First-principles data

Formula & System & Method & Remark & Result \\
\hline
an isolated pair of neutral Ni and Sr atoms & lowest electronic state found, relative to the separate atoms & scalar-relativistic ωB97M-V & not checked against measurements & pair potential V(r) at r = 2 Å 0.216 eV \\
sodium–lead neutral-atom pair in isolation & zero of energy at infinitely separated atoms, lowest electronic state obtained & scalar-relativistic ωB97M-V & not checked against measurements; lacks spin-orbit coupling, which matters here & pair potential V(r) at r = 0.9 Å 187.0 eV; pair potential V(r) at r = 1 Å 120.8 eV; pair potential V(r) at r = 1.1 Å 78.02 eV; pair potential V(r) at r = 1.2 Å 51.00 eV; pair potential V(r) at r = 1.3 Å 33.88 eV; pair potential V(r) at r = 1.4 Å 22.88 eV \\
arsenic–lanthanum neutral-atom pair in isolation & zero of energy at infinitely separated atoms, lowest electronic state obtained & scalar-relativistic r²SCAN & not checked against measurements; r2SCAN's free La atom has a configuration that isn't the lowest in CCSD(T) & pair potential V(r) at r = 1.8 Å 5.586 eV; pair potential V(r) at r = 2 Å -0.239 eV; pair potential V(r) at r = 2.2 Å -2.782 eV \\
titanium–thallium neutral-atom pair in isolation & zero of energy at infinitely separated atoms, lowest electronic state obtained & scalar-relativistic Hartree-Fock & not checked against measurements & pair potential V(r) at r = 0.7 Å 762.0 eV; pair potential V(r) at r = 0.8 Å 456.4 eV; pair potential V(r) at r = 0.9 Å 286.0 eV \\
an isolated pair of neutral Ne and Ge atoms & lowest electronic state found, relative to the separate atoms & scalar-relativistic Hartree-Fock & not checked against measurements & pair potential V(r) at r = 0.45 Å 878.4 eV; pair potential V(r) at r = 0.5 Å 646.5 eV; pair potential V(r) at r = 0.6 Å 374.5 eV; pair potential V(r) at r = 0.7 Å 231.3 eV; pair potential V(r) at r = 0.8 Å 140.0 eV; pair potential V(r) at r = 0.9 Å 83.32 eV \\
neon–cobalt neutral-atom pair in isolation & zero of energy at infinitely separated atoms, lowest electronic state obtained & scalar-relativistic CCSD(T) & not checked against measurements & pair potential V(r) at r = 2 Å 0.929 eV; pair potential V(r) at r = 2.2 Å 0.576 eV; pair potential V(r) at r = 2.4 Å 0.353 eV; pair potential V(r) at r = 2.6 Å 0.210 eV \\
molybdenum–lead neutral-atom pair in isolation & zero of energy at infinitely separated atoms, lowest electronic state obtained & scalar-relativistic r²SCAN & not checked against measurements; lacks spin-orbit coupling, which matters here & pair potential V(r) at r = 1.1 Å 191.5 eV; pair potential V(r) at r = 1.2 Å 127.7 eV; pair potential V(r) at r = 1.3 Å 86.24 eV; pair potential V(r) at r = 1.4 Å 58.38 eV; pair potential V(r) at r = 1.5 Å 39.34 eV; pair potential V(r) at r = 1.6 Å 26.10 eV \\
silver–iodine neutral-atom pair in isolation & zero of energy at infinitely separated atoms, lowest electronic state obtained & scalar-relativistic MP2 & not checked against measurements; less sure, as one determinant describes the pair poorly & pair potential V(r) at r = 0.9 Å 447.2 eV \\
tungsten–osmium neutral-atom pair in isolation & zero of energy at infinitely separated atoms, lowest electronic state obtained & scalar-relativistic Hartree-Fock & not checked against measurements; lacks spin-orbit coupling, which matters here & pair potential V(r) at r = 1.8 Å 5.538 eV; pair potential V(r) at r = 2 Å 2.217 eV \\
oxygen–lanthanum neutral-atom pair in isolation & zero of energy at infinitely separated atoms, lowest electronic state obtained & scalar-relativistic LDA & not checked against measurements; the basis may hold a barely bound electron too tightly & pair potential V(r) at r = 0.35 Å 2277.4 eV \\
an isolated pair of neutral Na and Cl atoms & lowest electronic state found, relative to the separate atoms & scalar-relativistic r²SCAN & not checked against measurements & pair potential V(r) at r = 0.4 Å 906.5 eV; pair potential V(r) at r = 0.45 Å 694.2 eV; pair potential V(r) at r = 0.5 Å 522.7 eV; pair potential V(r) at r = 0.6 Å 292.2 eV; pair potential V(r) at r = 0.7 Å 170.7 eV; pair potential V(r) at r = 0.8 Å 105.2 eV \\
an isolated pair of neutral K and Ta atoms & lowest electronic state found, relative to the separate atoms & scalar-relativistic PBE0 & not checked against measurements; lacks spin-orbit coupling, which matters here & pair potential V(r) at r = 1 Å 144.2 eV; pair potential V(r) at r = 1.1 Å 94.55 eV; pair potential V(r) at r = 1.2 Å 62.76 eV; pair potential V(r) at r = 1.3 Å 42.06 eV; pair potential V(r) at r = 1.4 Å 28.31 eV; pair potential V(r) at r = 1.5 Å 19.04 eV \\
an isolated pair of neutral Ni and Zr atoms & lowest electronic state found, relative to the separate atoms & scalar-relativistic MP2 & not checked against measurements; less sure, as one determinant describes the pair poorly & pair potential V(r) at r = 0.9 Å 172.4 eV; pair potential V(r) at r = 1 Å 101.7 eV; pair potential V(r) at r = 1.1 Å 59.81 eV \\
beryllium–niobium neutral-atom pair in isolation & zero of energy at infinitely separated atoms, lowest electronic state obtained & scalar-relativistic PBE0 & not checked against measurements & pair potential V(r) at r = 1.4 Å 5.916 eV; pair potential V(r) at r = 1.5 Å 3.905 eV; pair potential V(r) at r = 1.6 Å 2.561 eV; pair potential V(r) at r = 1.8 Å 0.495 eV; pair potential V(r) at r = 2 Å -0.580 eV; pair potential V(r) at r = 2.2 Å -0.939 eV \\
an isolated pair of neutral Re and Hg atoms & lowest electronic state found, relative to the separate atoms & scalar-relativistic CCSD(T) & not checked against measurements; lacks spin-orbit coupling, which matters here & pair potential V(r) at r = 1.2 Å 138.0 eV; pair potential V(r) at r = 1.3 Å 91.13 eV; pair potential V(r) at r = 1.4 Å 61.29 eV; pair potential V(r) at r = 1.5 Å 41.88 eV; pair potential V(r) at r = 2 Å 6.237 eV; pair potential V(r) at r = 2.2 Å 2.766 eV \\
technetium–lanthanum neutral-atom pair in isolation & zero of energy at infinitely separated atoms, lowest electronic state obtained & scalar-relativistic LDA & not checked against measurements & pair potential V(r) at r = 1.4 Å 28.71 eV; pair potential V(r) at r = 1.5 Å 13.90 eV; pair potential V(r) at r = 1.6 Å 4.700 eV; pair potential V(r) at r = 1.8 Å -4.021 eV; pair potential V(r) at r = 2 Å -6.261 eV \\
an isolated pair of neutral Cl and Sn atoms & lowest electronic state found, relative to the separate atoms & scalar-relativistic PBE0 & not checked against measurements & pair potential V(r) at r = 0.6 Å 911.9 eV; pair potential V(r) at r = 0.7 Å 542.0 eV; pair potential V(r) at r = 0.8 Å 328.1 eV; pair potential V(r) at r = 0.9 Å 207.1 eV; pair potential V(r) at r = 1 Å 135.8 eV; pair potential V(r) at r = 1.1 Å 90.96 eV \\
zinc–molybdenum neutral-atom pair in isolation & zero of energy at infinitely separated atoms, lowest electronic state obtained & scalar-relativistic LDA & not checked against measurements & pair potential V(r) at r = 0.3 Å 8031.0 eV; pair potential V(r) at r = 0.35 Å 5404.2 eV; pair potential V(r) at r = 0.4 Å 3740.6 eV; pair potential V(r) at r = 0.45 Å 2668.2 eV; pair potential V(r) at r = 0.5 Å 1964.2 eV; pair potential V(r) at r = 0.6 Å 1051.6 eV \\
silicon–bromine neutral-atom pair in isolation & zero of energy at infinitely separated atoms, lowest electronic state obtained & scalar-relativistic PBE0 & not checked against measurements & pair potential V(r) at r = 1.8 Å -1.519 eV; pair potential V(r) at r = 2 Å -3.419 eV \\
vanadium–arsenic neutral-atom pair in isolation & zero of energy at infinitely separated atoms, lowest electronic state obtained & scalar-relativistic LDA & not checked against measurements & pair potential V(r) at r = 0.6 Å 690.9 eV; pair potential V(r) at r = 0.7 Å 414.4 eV; pair potential V(r) at r = 0.8 Å 259.4 eV; pair potential V(r) at r = 0.9 Å 163.1 eV; pair potential V(r) at r = 1 Å 102.4 eV; pair potential V(r) at r = 1.1 Å 63.88 eV \\
magnesium–selenium neutral-atom pair in isolation & zero of energy at infinitely separated atoms, lowest electronic state obtained & scalar-relativistic CCSD(T) & not checked against measurements & pair potential V(r) at r = 0.2 Å 7822.6 eV; pair potential V(r) at r = 0.25 Å 4917.8 eV; pair potential V(r) at r = 0.3 Å 3219.6 eV; pair potential V(r) at r = 0.35 Å 2182.2 eV; pair potential V(r) at r = 0.4 Å 1530.8 eV; pair potential V(r) at r = 0.45 Å 1111.3 eV \\
zinc–bismuth neutral-atom pair in isolation & zero of energy at infinitely separated atoms, lowest electronic state obtained & scalar-relativistic CCSD(T) & not checked against measurements; lacks spin-orbit coupling, which matters here & pair potential V(r) at r = 1.1 Å 132.2 eV; pair potential V(r) at r = 1.2 Å 83.95 eV; pair potential V(r) at r = 1.3 Å 53.86 eV; pair potential V(r) at r = 1.4 Å 34.91 eV; pair potential V(r) at r = 1.5 Å 22.76 eV; pair potential V(r) at r = 1.6 Å 14.88 eV \\
neon–chlorine neutral-atom pair in isolation & zero of energy at infinitely separated atoms, lowest electronic state obtained & scalar-relativistic r²SCAN & not checked against measurements & pair potential V(r) at r = 0.4 Å 818.9 eV; pair potential V(r) at r = 0.45 Å 623.7 eV; pair potential V(r) at r = 0.5 Å 479.7 eV; pair potential V(r) at r = 0.6 Å 271.3 eV; pair potential V(r) at r = 0.7 Å 154.9 eV; pair potential V(r) at r = 0.8 Å 91.86 eV \\
selenium–lead neutral-atom pair in isolation & zero of energy at infinitely separated atoms, lowest electronic state obtained & scalar-relativistic CCSD(T) & not checked against measurements & pair potential V(r) at r = 0.7 Å 1037.9 eV; pair potential V(r) at r = 0.8 Å 629.2 eV; pair potential V(r) at r = 0.9 Å 386.6 eV; pair potential V(r) at r = 1 Å 240.3 eV \\
neutral Mg atom interacting with a second neutral Mg atom in vacuum & zero of energy at infinitely separated atoms, lowest electronic state obtained & scalar-relativistic MP2 & not checked against measurements & pair potential V(r) at r = 0.1 Å 10772.8 eV; pair potential V(r) at r = 0.125 Å 7568.5 eV; pair potential V(r) at r = 0.15 Å 5598.5 eV; pair potential V(r) at r = 0.2 Å 3348.6 eV; pair potential V(r) at r = 0.25 Å 2127.2 eV; pair potential V(r) at r = 0.3 Å 1409.5 eV \\
an isolated pair of neutral Li and Kr atoms & lowest electronic state found, relative to the separate atoms & scalar-relativistic Hartree-Fock & not checked against measurements & pair potential V(r) at r = 0.1 Å 7569.6 eV; pair potential V(r) at r = 0.125 Å 5256.6 eV; pair potential V(r) at r = 0.15 Å 3808.4 eV; pair potential V(r) at r = 0.2 Å 2183.8 eV; pair potential V(r) at r = 0.25 Å 1379.5 eV; pair potential V(r) at r = 0.3 Å 942.6 eV \\
ruthenium–cadmium neutral-atom pair in isolation & zero of energy at infinitely separated atoms, lowest electronic state obtained & scalar-relativistic r²SCAN & not checked against measurements & pair potential V(r) at r = 2.4 Å -0.336 eV; pair potential V(r) at r = 2.6 Å -0.596 eV \\
aluminum–thallium neutral-atom pair in isolation & zero of energy at infinitely separated atoms, lowest electronic state obtained & scalar-relativistic Hartree-Fock & not checked against measurements; lacks spin-orbit coupling, which matters here & pair potential V(r) at r = 1 Å 135.3 eV; pair potential V(r) at r = 1.1 Å 87.11 eV; pair potential V(r) at r = 1.2 Å 57.23 eV; pair potential V(r) at r = 1.3 Å 38.31 eV; pair potential V(r) at r = 1.4 Å 26.01 eV; pair potential V(r) at r = 1.5 Å 17.79 eV \\
scandium–titanium neutral-atom pair in isolation & zero of energy at infinitely separated atoms, lowest electronic state obtained & scalar-relativistic r²SCAN & not checked against measurements; r2SCAN's free Ti atom has a configuration that isn't the lowest in CCSD(T) & pair potential V(r) at r = 0.8 Å 177.6 eV; pair potential V(r) at r = 0.9 Å 111.6 eV; pair potential V(r) at r = 1 Å 71.39 eV; pair potential V(r) at r = 1.1 Å 45.12 eV; pair potential V(r) at r = 1.2 Å 28.31 eV; pair potential V(r) at r = 1.3 Å 17.17 eV \\
chlorine–molybdenum neutral-atom pair in isolation & zero of energy at infinitely separated atoms, lowest electronic state obtained & scalar-relativistic LDA & not checked against measurements & pair potential V(r) at r = 1.2 Å 44.59 eV; pair potential V(r) at r = 1.3 Å 27.39 eV; pair potential V(r) at r = 1.4 Å 16.32 eV; pair potential V(r) at r = 1.5 Å 8.872 eV; pair potential V(r) at r = 1.6 Å 3.943 eV; pair potential V(r) at r = 1.8 Å -1.748 eV \\
beryllium–chromium neutral-atom pair in isolation & zero of energy at infinitely separated atoms, lowest electronic state obtained & scalar-relativistic CCSD(T) & not checked against measurements & pair potential V(r) at r = 1.3 Å 6.990 eV; pair potential V(r) at r = 1.4 Å 5.044 eV; pair potential V(r) at r = 1.5 Å 3.662 eV; pair potential V(r) at r = 1.6 Å 2.632 eV; pair potential V(r) at r = 1.8 Å 0.825 eV; pair potential V(r) at r = 2 Å -0.057 eV \\
an isolated pair of neutral Ne and Rb atoms & lowest electronic state found, relative to the separate atoms & scalar-relativistic Hartree-Fock & not checked against measurements & pair potential V(r) at r = 0.5 Å 785.7 eV; pair potential V(r) at r = 0.6 Å 463.7 eV; pair potential V(r) at r = 0.7 Å 274.0 eV; pair potential V(r) at r = 0.8 Å 164.9 eV; pair potential V(r) at r = 0.9 Å 103.7 eV; pair potential V(r) at r = 1 Å 68.67 eV \\